O-enriched TiN(001)/monoclinic HfO2(010)/TiN(001) heterostructure (O excess of 7.5 nm⁻²), Ti atom (bonded to 1 O at 1.81 Å and 5 N at 2.04 to 2.21 Å; 2.7 Å from the defect's centre; in the electrode's outer plane) at H on O's site (2.0 Å into the monoclinic HfO2(010) from the electrode's outer plane) in a stack by LAK ΔSCF on r²SCAN geometries (remark: atoms' shifts narrowly missed their lab check; one small model of the interface; includes a wider rearrangement of the stack; atoms move off their sites) => core-level Ti 2p binding-energy shift (relative to the same atom without the defect) 0.00 eV
ZrHfO4 [Pc], C–Ti complex (C_{O}–Ti_{Hf}), polar orthorhombic phase, Hf and Zr in alternate (001) planes, charge +2, on the O site with 2 Hf at 2.04 to 2.13 Å and 1 Zr at 2.17 Å, atom: Ti with 6 O at 1.95 to 2.21 Å and 1 C at 1.98 Å, part of the defect by PBEsol ΔSCF on r²SCAN geometries (remark: such values missed their lab check, which had only other elements) => core-level Ti 2p binding-energy shift (relative to Ti on Hf's site at charge 0) -1.11 eV
4H-SiC [P63mc], Ge–Ti complex (Ge_{Si}–Ti_{Si}), 4H polytype, charge 0, on the Si site with 4 C at 1.89 to 1.90 Å and the Si site with 4 C at 1.88 to 1.89 Å, atom: Ti with 4 C at 2.00 to 2.01 Å, part of the defect by r²SCAN ΔSCF (remark: such values missed their lab check, which had only other elements) => core-level Ti 2p binding-energy shift (relative to Ti on Si's site at charge 0) -0.04 eV, initial-state part of the Ti 2p shift (relative to Ti on Si's site at charge 0) -0.04 eV, final-state (screening) part of the Ti 2p shift (relative to Ti on Si's site at charge 0) 0.00 eV
anatase TiO2 [I41/amd], Zn on Ti's site, charge 0, atom: Ti with 6 O at 1.78 to 2.04 Å, 3.2 Å from the defect by r²SCAN ΔSCF (remark: such values missed their lab check, which had only other elements; metastable, as the same atoms form a lower defect) => core-level Ti 2p binding-energy shift (relative to the perfect crystal) -0.34 eV, initial-state part of the Ti 2p shift (relative to the perfect crystal) -0.49 eV, final-state (screening) part of the Ti 2p shift (relative to the perfect crystal) 0.15 eV
m-ZrO2, Sr–Ti complex (Sr_{Zr}–Ti_{Zr}), charge -2, atom: Ti with 6 O at 1.78 to 2.19 Å, part of the defect by PBEsol ΔSCF on r²SCAN geometries (remark: such values missed their lab check, which had only other elements) => core-level Ti 2p binding-energy shift (relative to Ti on Zr's site at charge 0) -0.55 eV
β-Si3N4 [P63/m], C–Ti complex (C_{Si}–Ti_{Si}), charge 0, atom: Ti with 4 N at 1.88 to 1.92 Å, part of the defect by r²SCAN ΔSCF (remark: such values missed their lab check, which had only other elements) => core-level Ti 2p binding-energy shift (relative to Ti on Si's site at charge 0) -0.01 eV, initial-state part of the Ti 2p shift (relative to Ti on Si's site at charge 0) 0.07 eV, final-state (screening) part of the Ti 2p shift (relative to Ti on Si's site at charge 0) -0.08 eV
c-In2O3, Si–Ti complex (Si_{In}–Ti_{In}), charge +2, on the In site with 6 O at 2.13 to 2.23 Å, atom: Ti with 6 O at 1.85 to 2.35 Å, part of the defect by HSE06 ΔSCF on r²SCAN geometries (remark: such values missed their lab check, which had only other elements) => core-level Ti 2p binding-energy shift (relative to Ti on In's site at charge +1) 0.08 eV
B1 MgO, Ti–vacancy complex (Ti_{Mg}–V_{Mg}), charge 0, atom: Ti with 6 O at 1.89 to 2.12 Å, part of the defect by r²SCAN ΔSCF (remark: such values missed their lab check, which had only other elements; less sure, as charge may have moved towards the hole) => core-level Ti 2p binding-energy shift (relative to Ti on Mg's site at charge +2) -0.96 eV, final-state (screening) part of the Ti 2p shift (relative to Ti on Mg's site at charge +2) 0.08 eV